Computed values

When a substitutional Li impurity (Li$_\text{In}$) in bct In (substituted fraction x = 1/32) is calculated with HSE06, the energy of substitution is -0.50 eV.
We ran r2SCAN on the (10-10) surface of CaMgPt2Al2 (space group P-3m1) (7.6 Å film) and found that its specific surface energy is 1.61 J/m2.
We ran PBEsol on a Sb atom occupying a Pb lattice site (Sb$_\text{Pb}$) (next to 6 Te) in Pb$_7$S$_2$Te$_5$ (space group P-1, no. 2) (substituted fraction x = 1/14) and found that its calculated max. energy gap near E$_F$ is 0.420 eV and its calculated HOMO-LUMO energy gap ΔE$_{HL}$ is 0.000 eV.
When a (100)-oriented Zn$_2$Au$_2$Sr surface (space group I4/mmm, no. 139) (d$_{slab}$ = 8.4 Å) is calculated with r2SCAN+D3(BJ), the workfunction is 3.67 eV.
When Ni$_6$VNb (space group P-6m2, no. 187) is calculated with PBEsol, the formation energy is -0.27 eV per atom.
We ran HISS on Mg2ZrPt3 (space group P4/mmm) and found that its electronic DOS in a window of about ±0.4 eV centered on the Fermi energy is 0.345 states/eV per atom.
When a neutral missing Mg atom (V$_\text{Mg}$) in GaIr$_2$Mg$_2$ (space group P4/mbm, no. 127) (40 atoms per supercell) is calculated with r2SCAN, the electronic DOS in a window of about ±0.4 eV centered on the Fermi energy is 0.216 states/eV per atom.
We ran MN15 on a Nb atom occupying an In lattice site (Nb$_\text{In}$) in zincblende InN (substituted fraction x = 1/16) and found that its calculated max. energy gap near E$_F$ is 0.591 eV and its calculated HOMO-LUMO energy gap ΔE$_{HL}$ is 0.000 eV. In the lab, undoped InN (zincblende, F-43m) shows a band gap of 0.61 eV (direct).
When Re$_2$Mo$_2$S$_5$Se$_3$ (space group Pm, no. 6) is calculated with rVV10, the electronic DOS in a window of about ±0.4 eV centered on the Fermi energy is 0.447 states/eV per atom.
When a Ta atom occupying a Hf lattice site (Ta$_\text{Hf}$) (site 3 of 3) in Ti$_2$Hf$_5$C$_7$ (space group P-1, no. 2) (substituted fraction x = 1/10) is calculated with HSE06, the electronic DOS in a window of about ±0.4 eV centered on the Fermi energy is 0.112 states/eV per atom.
We ran r2SCAN on a (001)-oriented AuMgSr surface (space group Pnma, no. 62) (d$_{slab}$ = 13.4 Å) and found that its workfunction is 2.50 eV.
When a (110)-oriented Ag$_4$Au$_5$Pt surface (space group P4/mmm, no. 123) (d$_{slab}$ = 8.1 Å) is calculated with HSE06, the calculated bandgap energy is 0.00 eV.
We ran r2SCAN on a Zr atom occupying a Ta lattice site (Zr$_\text{Ta}$) (site 2 of 4) in WV$_5$Ta$_4$C$_5$ (space group P3m1, no. 156) (x_Zr = 8.33%) and found that its electronic DOS in a window of about ±0.4 eV centered on the Fermi energy is 0.444 states/eV per atom.
We ran PET-MAD-S 1.6 (machine-learned potential) on ordered IrIn$_{0.2}$Al$_{0.8}$ (space group P4/mmm, no. 123) and found that its min. optical phonon freq. at Γ (imag. as negative) is 52.18 cm⁻¹.
We ran PET-OMat-S (machine-learned potential) on NiFeHf$_6$ (space group I4/mmm, no. 139) (remark: without LO-TO splitting) and found that its ω$_{max}$(Γ) is 159 cm⁻¹.
When a Si atom occupying a N lattice site (Si$_\text{N}$) (site 1 of 3) in Al$_5$InN$_3$P$_3$ (space group P3m1, no. 156) (substituted fraction x = 1/12) is calculated with MACE-MPA-0 (machine-learned potential), the energy of substitution is 4.45 eV.
When a neutral Ir vacancy (site 4 of 4) in Nb2Ir9Rh (space group P4/mmm) (48-atom cell, from the pure elements) is calculated with r2SCAN, the formation enthalpy is 2.42 eV.
We ran vdW-DF-cx on a vanadium atom occupying a Ta lattice site in TaO$_2$ (space group I4$_1$/a, no. 88) (substituted fraction x = 1/8) (remark: doubtful: the moment doesn't fit the electron count, so bands are partly filled on this k-mesh) and found that its net spin magnetization integrated over the cell is 3.006 Bohr magnetons and its maximum local spin moment is 2.303 Bohr magnetons.
We ran r2SCAN+D3(BJ) on a Bi atom occupying a Se lattice site (Bi$_\text{Se}$) (site 7 of 10) in Pt$_3$SnZrSe$_{10}$ (space group P3m1, no. 156) (substituted fraction x = 1/30) and found that its a is 3.776 Å, its lattice parameter c is 27.77 Å, its average distance from the impurity site to the 3 nearest atoms is 2.727 Å and its per-atom volume change ΔV/V$_0$ is 0.067 %.
We ran PBEsol on FeAl$_9$Ag$_2$Ti$_4$ (space group Cmmm, no. 65) (middle dopant–dopant configuration) (remark: doubtful) and found that its pair association energy (negative favors association) is 0.132 eV.
We ran MACE-MPA-0 (machine-learned potential) on AuPO$_4$ (space group I-4, no. 82) and found that its mean atomic volume is 13.5 A^3/atom.
We ran PBEsol on Al$_2$GaCuRh$_2$Hf$_3$ (space group Amm2, no. 38) (remark: without LO-TO splitting) and found that its ω$_{max}$(Γ) is 308 cm⁻¹.
We ran HSE06 on La6OsI10 (space group P-1) and found that its calculated max. energy gap near E$_F$ is 1.582 eV and its calculated HOMO-LUMO energy gap ΔE$_{HL}$ is 0.821 eV.
When a thin (110)-oriented layer of ZnCuTi$_4$ (~10 Å thick, outermost Cu replaced by Ni) is calculated with HSE06, the electronic DOS in a window of about ±0.2 eV centered on the Fermi energy is 0.400 states/eV per atom, the electron spin polarization in an energy window around E$_F$ is -6.80 % and the maximum local spin moment is 1.284 Bohr magnetons.